Calculated properties

Within r²SCAN, boron replacing nitrogen (site 3 of 3) in Ti6CN5 in P-3m1 (1-in-20 replacement) is found to have a substitution energy of 2.64 eV. MnAlB in P2/m was studied in PET-OMat-S (machine-learned potential), where its volume equals 11.0 Å³/atom. Within HSE06, Fe2Co in P-6m2 is found to have a density of states within about 0.4 eV of the Fermi level of 0.896 states/eV per atom. Cs2K2OsO4 in C2/m was studied in r2SCAN+D3(BJ), where its magnetic moment equals 0.22 μB/atom. Antimony replacing tin in Sn2Ni4CaSr in P-6m2 (1-in-8 replacement) was studied in vdW-DF-cx, where its density of states within about 0.4 eV of the Fermi level equals 0.661 states/eV per atom. Within r2SCAN+rVV10, manganese replacing zinc in kesterite ZnCu2GeTe4 (1-in-4 replacement) is found to have a substitution energy of 0.04 eV. Iodine replacing tellurium (site 1 of 2) in Cu2MgSiSTe3 in Cm (1-in-12 replacement) was studied in PBEsol (remark: doubtful), where its substitution energy equals 0.62 eV. Within PBEsol, Zn4Ag2Sc8MgLi in P2/m is found to have a density of states within about 0.4 eV of the Fermi level of 0.979 states/eV per atom and an energy of mixing from MgSc4AgZn2 and LiSc4AgZn2 in the R-3m structure of -0.233 meV/atom. The (101) surface of TaZrC2 in P4/nmm (film 9.1 angstroms in thickness) was studied in HISS (remark: doubtful: it includes the strain energy of another functional's geometry), where its surface energy equals 4.00 J/m2. Within r2SCAN+SOC, In2Zn2S5 in R3m (remark: doubtful: it includes the strain energy of another functional's geometry) is found to have a formation energy of -0.80 eV/atom. An atomically thin sheet of Mo2S2SeTe in C2/m (1L) was studied in optB86b-vdW (remark: doubtful), where its ionization potential equals 5.23 eV. Calcium replacing strontium in K2NiF4-type VSr2O4 (1-in-10 replacement) was studied in r²SCAN, where its lattice constant a equals 3.786 Å, its lattice constant c equals 12.64 Å, its mean distance from the doped site to its 9 nearest neighbours equals 2.602 Å and its change in volume per atom equals -0.908 %. Within BEEF-vdW, the (101) surface of Ga2MoTi2 in P4/mbm (film 12.1 angstroms in thickness) is found to have a work function of 4.13 eV. Within r²SCAN, a neutral missing manganese atom in Ruddlesden-Popper Mn2Sr3O7 (cell size N_atoms = 48) (remark: not the ground state) is found to have a net spin moment of the cell of 17.09 μB and a largest spin moment on one atom of 2.551 μB. The (11-20) surface of Al3CuNi in R3m (film 5.5 angstroms in thickness) was studied in PBEsol, where its work function equals 4.38 eV. The (110) surface of HfCuTlS3 in Cmcm (film 3.5 angstroms in thickness) was studied in PBEsol, where its ionization potential equals 4.50 eV. Cu4Sc2Y2O4TeSe3 in I4mm was studied in MS0, where its electron effective mass equals 2.06 m_e. The (110) surface of In3NP2 in Cmc21 (film 7.7 angstroms in thickness) was studied in r²SCAN, where its mean distance to the nearest neighbour equals 2.243 Å, its distance between the film's outermost nuclei equals 6.780 Å and its shortest distance between two atoms equals 2.050 Å. Within HSE06, the (001) surface of Ru4YP2 in P42/mnm (film 7.5 angstroms in thickness) is found to have a density of states within about 0.2 eV of the Fermi level of 0.711 states/eV per atom. Within PET-OMat-S (machine-learned potential), Bi2Ca3NaH in Immm is found to have a bulk modulus of 33 GPa. The (100) surface of Fe3Ir in Pmmn (8.0 Å film) was studied in HISS (remark: doubtful: it includes the strain energy of another functional's geometry), where its surface energy equals 1.06 J/m2. Antimony replacing sulfur (site 1 of 2) in a sheet of ZrS2Br2 (8.33% Sb substitution) was studied in BEEF-vdW, where its net spin moment of the cell equals 1 μB and its largest spin moment on one atom equals 0.192 μB. Within PBEsol, the (101) surface of MnAl in P4/mmm (12.8 Å film) is found to have a density of states within about 0.2 eV of the Fermi level of 0.691 states/eV per atom, a spin polarisation near the Fermi level of -40.15 % and a largest spin moment on one atom of 2.747 μB. The (001) surface of Y2Te3 in Fddd (film 12.9 angstroms in thickness) was studied in vdW-DF3-opt2 (remark: doubtful: it includes the strain energy of another functional's geometry), where its surface energy equals 0.50 J/m2.